Formula  System  Theory  Remark  Result
Cu-for-Ru substitution at the Σ5 (210)[001] symmetric tilt grain boundary in RuAl of CsCl type  one solute per 1.19 nm² of boundary area  DFT (r2SCAN)  not checked against measurements; the host has moments that may be an artifact  Rice-Wang change in the work of separation per solute atom (negative if embrittling) (solute at its most stable site on either fracture surface) -0.55 eV; change in the work of separation per area (solute at its most stable site on either fracture surface) -0.07 J/m²; free-surface segregation energy from a substitutional site in bulk RuAl (negative if bound) (solute at its most stable site on either fracture surface) -0.50 eV
Cu segregated at the Σ9 (114)[11̄0] symmetric tilt grain boundary in fcc Ir  one solute per 1.25 nm² of boundary area  DFT (r2SCAN)  only its sign was checked against measurements; the parted cell's thin grains changed as it relaxed  Rice-Wang change in the work of separation per solute atom (negative if embrittling) (solute left where the cleavage finds it) -0.31 eV; change in the work of separation per area (solute left where the cleavage finds it) -0.04 J/m²
Sn on the W site at the (114)[11̄0] symmetric tilt grain boundary in C11b WSi₂  one solute per 0.82 nm² of boundary area  DFT (r2SCAN)  not checked against measurements  Rice-Wang change in the work of separation per solute atom (negative if embrittling) (solute at its most stable site on either fracture surface) -3.66 eV; change in the work of separation per area (solute at its most stable site on either fracture surface) -0.72 J/m²; free-surface segregation energy from a substitutional site in bulk WSi2 (negative if bound) (solute at its most stable site on either fracture surface) -6.21 eV
Al at the coincidence-site interface joining Rh(111) to TiN(001)  A = 1.00 nm² per solute, coincidence lattice of 16:11 surface meshes, azimuthal rotation 4.3°, TiN strained by 2.4% and -0.8%  RPBE  the same calculation in r2SCAN missed its lab check; an idealized interface, with no sites tried inside the TiN  Rice-Wang change in the work of separation per solute atom (negative if embrittling) (solute on the Rh fracture surface) -0.06 eV
θ-CuAl₂(001) (Al-terminated)/TiN(001) CSL interface with Zn in place of Al  A = 0.72 nm² per solute, coincidence lattice of 1:4 surface meshes, azimuthal rotation 0°, TiN strained by 0.3% and 0.3%  DFT-PBEsol  the same calculation in r2SCAN missed its lab check; an idealized interface, with no sites tried inside the TiN  Rice-Wang change in the work of separation per solute atom (negative if embrittling) (solute on the TiN fracture surface) 1.75 eV
grain-boundary B in fcc Cu (Σ19 symmetric tilt, (331) plane, [11̄0] axis)  one solute per 1.11 nm² of boundary area  DFT (r2SCAN)  only its sign was checked against measurements  Rice-Wang change in the work of separation per solute atom (negative if embrittling) (solute left where the cleavage finds it) 0.93 eV; change in the work of separation per area (solute left where the cleavage finds it) 0.13 J/m²
interstitial F at the coincidence interface of B20 CoSi(001) with Ru(0001)  one solute atom per 0.96 nm², matched at 5:15 surface cells, rotated by 11.6°, Ru strained by 2.5% and -1.4%  DFT-PBEsol  the same calculation in r2SCAN missed its lab check; an idealized interface, with no sites tried inside the Ru; the interface was relaxed in a higher electronic state; the conductor would break within itself first  Rice-Wang change in the work of separation per solute atom (negative if embrittling) (solute on the CoSi fracture surface) -4.22 eV
Cr-doped Σ3 (112)[11̄0] symmetric tilt grain boundary of fcc Rh  one solute per 0.71 nm² of boundary area  RPBE  only its sign in r2SCAN was checked against measurements  Rice-Wang change in the work of separation per solute atom (negative if embrittling) (solute at its most stable site on either fracture surface) -0.22 eV
Pt impurity at the Σ7 (213̄0)[0001] symmetric tilt grain boundary in hexagonal close-packed Ru  one solute per 0.61 nm² of boundary area  RPBE  only its sign in r2SCAN was checked against measurements; the host has moments that may be an artifact  Rice-Wang change in the work of separation per solute atom (negative if embrittling) (solute left where the cleavage finds it) -0.25 eV
magnesium segregated at the Cu(111)∥Al-terminated wz-AlN(0001) coincidence interface  A = 0.72 nm² per solute, coincidence lattice of 13:9 surface meshes, azimuthal rotation 13.9°, AlN strained by -2.2% and -2.2%  RPBE  the same calculation in r2SCAN missed its lab check; an idealized interface, with no sites tried inside the AlN; the conductor would break within itself first; includes a transfer of charge that parted faces wouldn't have  Rice-Wang change in the work of separation per solute atom (negative if embrittling) (solute on the AlN fracture surface) 0.19 eV
Sb substituting for Si at the coincidence interface of tetragonal MoSi2(110) with N-terminated wurtzite AlN(000-1)  one solute atom per 0.71 nm², matched at 4:9 surface cells, rotated by 0.1°, AlN strained by -2.8% and -3.1%  DFT-PBEsol  the same calculation in r2SCAN missed its lab check; an idealized interface, with no sites tried inside the AlN; may depend strongly on the coverage; the conductor would break within itself first; the fracture surfaces are metastable; includes a transfer of charge that parted faces wouldn't have  Rice-Wang change in the work of separation per solute atom (negative if embrittling) (solute on the AlN fracture surface) -4.69 eV
Sb substituting for Si at the coincidence interface of tetragonal MoSi₂(110) with Ti(0001)  solute coverage 1 atom per 0.71 nm², 4:9 coincidence cell, 0.1° rotation, Ti strained 2.8% and 2.5%  RPBE  the same calculation in r2SCAN missed its lab check; an idealized interface, with no sites tried inside the Ti; a lower structure may exist; a lower, rearranged form isn't counted; the conductor would break within itself first  Rice-Wang change in the work of separation per solute atom (negative if embrittling) (solute on the MoSi2 fracture surface) -1.56 eV
Ga at the Σ3 (112)[1-10] symmetric tilt grain boundary in bcc Mo  one solute atom per 0.73 nm²  DFT-PBEsol  only its sign in r2SCAN was checked against measurements  Rice-Wang change in the work of separation per solute atom (negative if embrittling) (solute at its most stable site on either fracture surface) -1.21 eV